DFT results

compound  space group  system  theory  remark  result
alpha-Al2O3  -  Si_Al-Mg_Al pair, charge -1, spin 1/2, about C1 symmetry, nucleus: O with 1 Si at 1.73 Å and 3 Al at 1.89 to 2.09 Å, 1.73 Å from the atom with the most spin  r2SCAN on HSE06 geometries  this charge is never the stable one  net spin on the atom (in its Voronoi cell) 0.046 electrons
Cu  Fm-3m  solute element Ga at the (111)-oriented free surface, unreconstructed vicinal (557), step type: A (close-packed, square microfacet), terrace width: 12.4 Å, coverage: 1 Ga/7.6 Å of step  GGA-PBEsol  the same calculation in r2SCAN+rVV10 missed its lab check; sensitive to the k-mesh; the binding is too near zero to tell its sign  binding energy to the step (from its best terrace site to its best step site, positive if it gathers at steps) 0.04 eV; change in the step energy per length (on moving the Ga from the terrace to the step) -5 meV/Å; log10 of the ratio of its best step site's occupancy to its best terrace site's (dilute Boltzmann estimate at 25 °C) 0.7; log10 of the ratio of its best step site's occupancy to its best terrace site's (dilute Boltzmann estimate at 200 °C) 0.4; log10 of the ratio of its best step site's occupancy to its best terrace site's (dilute Boltzmann estimate at 400 °C) 0.3
initially bare α-MoO3(010), after adsorbing 10.8 HBr per nm²  -  removal of one surface atom as H2O(g), 1.29 nm² cell  r2SCAN+rVV10  not checked against measurements; a rebuilt layer, which a real surface needn't reach; an upper bound; the slab may be too thin  removal energy (at the easiest site found, with any ligands taken from the surface) 0.99 eV
Si30C10O55H30 model of organosilicate glass (SiCOH) with a methyl-to-silicon ratio of 1:3  -  reaction Si-CH3 + H2S → Si-SH + CH4 of one molecule with one Si-CH3 bond, avg. over 3 typical bond sites  PBE0-D3(BJ) on r2SCAN+rVV10 geometries  the same calculation in r2SCAN+rVV10 missed its lab check on reaction energies; the glass is a bond-switching model  reaction energy (from the free gas and the empty glass, with the by-product removed to the gas, negative if favourable) -0.62 eV
Ga2O3 (amorphous)  -  O vacancy with one H 2.1 Å away (charge 0; as H on metal; the missing O was bonded to 2 Ga; the metals nearest to the vacant site are Ga at 1.2 Å, Ga at 2.2 Å, Ga at 3.2 Å, Ga at 3.5 Å and Ga at 3.5 Å)  LAK on r2SCAN geometries  not checked against measurements; a learned potential made the glass; this form is never the stable one in HSE06  standard deviation of the whole ESR pattern from In, Ga and H hyperfine splittings 63.6 mT; standard deviation of the whole ESR pattern from In, Ga and H hyperfine splittings (without the nucleus that adds most) 9.8 mT; participation ratio of the spin (as a share of a cell of about 180 atoms) 0.026
monoclinic ZrO2  -  Si_Zr-C_O pair, charge +3, spin 1/2, on the O site with 3 Zr at a mean 2.09 Å, about C1 symmetry, nucleus: Si with 4 O at 1.71 to 1.84 Å and 1 C at 1.85 Å, part of the defect, 1.85 Å from the atom with the most spin  PBEsol on HSE06 geometries  the isotropic part lacks core polarization  isotropic ²⁹Si hyperfine coupling a -58.7 MHz; axial ²⁹Si hyperfine coupling b (A∥ = a + 2b) -4.87 MHz
Al2SbAs  P-4m2  point defect Ba_Al, alloy with an ordered atomic arrangement  r2SCAN+rVV10 with HSE06 band edges  spin-orbit coupling matters here, and is left out; this method missed its lab check  transition level above valence band (+1/0) 0.20 eV; transition level below conduction band (+1/0) 1.13 eV; transition level above valence band (0/-1) 0.67 eV; transition level below conduction band (0/-1) 0.66 eV
amorphous In-Ga-Zn-O (In:Ga:Zn = 5:1:3)  -  Zn atom (bonded to 4 O and 1 H; to 4 O without the defect; 1.94 Å from the defect) at interstitial H (charge -1; as H on metal; nearest metals Zn at 1.7 Å, Zn at 1.9 Å, In at 2.3 Å, Ga at 2.4 Å and Zn at 3.1 Å)  HSE06 on r2SCAN geometries  such values missed their lab check; a learned potential made the glass; usually not the lowest form at this charge  quadrupole coupling C_Q of ⁶⁷Zn 21.2 MHz
elementary step Al(CH3)3Cl* + RuCl3* → Al(CH3)2Cl* + Ru(CH3)Cl3* on Al/Ru-terminated RuAl(110)  -  -  optB88-vdW//rev-vdW-DF2  this method puts whole depositions too far uphill  reaction energy (each species adsorbed separately) -1.54 eV
amorphous In-Ga oxide (In:Ga = 1:2)  -  In atom (bonded to 5 O; 2.99 Å from the defect) at interstitial H (charge -1; as a hydroxyl; nearest metals Ga at 2.5 Å, Ga at 2.6 Å, In at 2.8 Å, In at 3.0 Å and In at 3.1 Å)  r²SCAN  not checked against measurements; a learned potential made the glass; metals trap two of the electrons, and in HSE06 such forms are almost never as stable as charge +1; includes a lasting rearrangement of the glass; without the cell's charged background, about 0.2 eV higher per unit of positive charge; with the core hole its sign may differ  initial-state In 1s binding-energy shift (relative to its element's mean in the defect-free film) -0.12 eV; initial-state In 1s binding-energy shift (relative to the same atom without the defect) 0.19 eV
HF-assisted peracetic acid oxidation of the Si–H bond in SiH2(SiH3)-H in water (Si cluster model)  -  3 extra explicit H2O, preassociated etchant at 1 mol/L, concerted oxidation  ωB97M-V/SMD//B3LYP-D4  this method missed its lab check  electronic energy of the reactant complex relative to the separated reactants -16.6 kJ/mol; electronic energy of the transition state relative to the separated reactants (Si-O forms, H-O forms, Si-H breaks, O-O breaks and H transfer) 92.8 kJ/mol; electronic energy of the product complex relative to the separated reactants -444.2 kJ/mol
amorphous HfO2 on amorphous In2O3  -  In atom (bonded to 5 O at 2.07 to 2.24 Å; 3.1 Å from the defect's centre; 3.3 Å into the amorphous In2O3 from the interface) at an O vacancy with added N (charge +4; spin moment 1 μB; 0.3 Å into the amorphous In2O3 from the interface) in a stack  PBEsol ΔSCF on HSE06 geometries  atoms' shifts narrowly missed their lab check; one small model of the interface; includes a wider rearrangement of the stack; atoms move off their sites  initial-state part of the In 3d shift (relative to the mean line inside the amorphous In2O3 without the defect) 0.39 eV; final-state (screening) part of the In 3d shift (relative to the mean line inside the amorphous In2O3 without the defect) -0.04 eV
F-43m phase of BP with Mg-for-B substitution at 3.12% of the B positions (doping level 1.3×10²¹ cm⁻³)  -  regularly spaced neutral dopants, constrained to the pristine r2SCAN cell, no SO coupling  TASK on r2SCAN geometries  not checked against measurements  spectral weight kept by the unfolded band (at the Fermi surface) 56 %; share of the band on Mg (at the Fermi surface) 2.8 %; share of the band on the replaced atom before doping (at the Fermi surface) 1.3 %
Al7BN8  Cm  point defect Co_B, alloy with an ordered atomic arrangement  r2SCAN with HSE06 band edges  less sure for a partly filled d or f shell; the host's gap may be too narrow; this method missed its lab check  transition level above valence band (+1/0) 0.89 eV; transition level below conduction band (+1/0) 4.20 eV; transition level above valence band (0/-1) 2.04 eV; transition level below conduction band (0/-1) 3.04 eV
BN  F-43m  V_N-C_N pair, charge +1, spin 1/2, about Cs symmetry, nucleus: B with 3 N at 1.57 Å and 1 C at 1.62 Å, 5.28 Å from the atom with the most spin  r2SCAN on HSE06 geometries  in a test radical the isotropic part was over 25% off the all-electron value  isotropic ¹¹B hyperfine coupling a 13.1 MHz; axial ¹¹B hyperfine coupling b (A∥ = a + 2b) 2.02 MHz
amorphous GaZnO_x (Ga/Zn = 1/5)  -  Zn atom (neighbours O at 1.80, 1.84 and 2.06 Å; nearest metal Ga at 2.75 Å; 2.06 Å from the defect) at an O vacancy (charge +2; the missing O was bonded to 1 Ga and 3 Zn; nearest metals Ga at 2.0 Å, Zn at 2.1 Å, Zn at 2.6 Å, Zn at 2.7 Å and Ga at 3.2 Å)  HSE06 on r2SCAN geometries  such values missed their lab check; a learned potential made the glass; the sign means little, as η is near 1  quadrupole coupling C_Q of ⁶⁷Zn -53.0 MHz; field-gradient asymmetry η 0.98
Y/W co-substituted anatase TiO2 with 2 Y and 1 W on the Ti sublattice per 16 f.u.  -  most stable of the configurations tested, unstressed P1 structure, axes as in ideal anatase with a ≤ b, single-domain constant-strain values at 0 K  r2SCAN+rVV10 with PBEsol's Born charges and ε∞  this method missed its lab check; the cell is polar, so this may be a frozen ferroelectric's response  permittivity between fields of ±1 MV/cm (along b) 48.4; polarization induced by 1 MV/cm (along b, in the stiffer sense) 4.10 μC/cm²; energy density stored at 1 MV/cm (along b, in the stiffer sense) 2.03 J/cm³; polarization induced by 1 MV/cm (along b, in the softer sense) 4.29 μC/cm²; energy density stored at 1 MV/cm (along b, in the softer sense) 2.16 J/cm³
TiZrPb2O6  R3m  point defect Pt_Pb, 3a site, CN = 9 (O), d_avg = 2.77 Å  HSE  a further charge may be stable  lowest stable charge 0.00 e
surface reaction Al(CH3)2Cl(ads) → Al(CH3)2(ads) + Cl(ads) on Al/Sc-terminated Al3Sc(111) with 10.3 Sc adatoms per nm²  -  cell cross-section 1.16 nm^2  RPBE//rev-vdW-DF2  the surface itself rearranges; the program warned about an electronic state; an adsorbed state may be short-lived; it may split as it lands; no saddle was found on the path  energy of the proposed path's top above the adsorbed reactant 0.08 eV
silicon (110) passivated with hydrogen except at the sites involved  -  reaction AsH2* + H* → AsH* + H2(g) (elimination from an adsorbed fragment; the group's H leaves with the other site's H) at two bonded surface atoms (Ge-AsH2 and Ge-H), slab area 1.25 nm² per cell  r2SCAN+rVV10  -  H-H distance at the transition state (a bond that the reaction forms) 0.78 Å; As-H distance at the transition state (a bond that the reaction breaks) 2.42 Å; Ge-H distance at the transition state (a bond that the reaction breaks) 2.37 Å; lower bound on the transition state's imaginary frequency 255 cm-1
hafnon (HfSiO4)  -  Y_Hf-Ti_Hf pair, charge 0, spin 1/2, about C1 symmetry, nucleus: Hf with 8 O at 2.08 to 2.69 Å, 4.74 Å from the atom with the most spin  HSE  -  net spin on the atom (in its Voronoi cell) 0.001 electrons
the aqueous equilibrium [Sn(C2H4NO2)(H2O)2]⁺ ⇌ [Sn(C2H4NO2)(OH)(H2O)] + H⁺  -  ligand, in any protonation state: glycinate  r2SCAN-D4/SMD//B3LYP-D4 with no outer waters and a literature proton hydration energy  the same calculation in ωB97M-V/SMD missed its lab check; the method's mean absolute error on like measurements is 4.0 log units  pKa at 25 °C 2.0
clean (10-10) facet of AlN  -  ordered monolayer of the phosphonic acid C10H6F17O3P (R-PO(OH)2 → RPO3H* + H*, R = 1H,1H,2H,2H-perfluorodecyl, H* on a surface anion)  rev-vdW-DF2  this kind of calculation missed its lab check; at one density or more, protons moved, so the layer isn't quite the equation's product  packing density with the lowest energy per molecule (out of 2.16, 2.59 and 3.24) 3.24 molecules/nm²
Au substituted at the W position in non-crystalline W36Si14N50  -  averaged over the different sites  r²SCAN  not checked against measurements; a learned potential made the glass; some hops differ from the host atom's; only 1 site gave a value; sites were chosen for an easy hop of the host's atom  activation energy of the vacancy hop relative to W's own (barrier difference less binding) -0.72 eV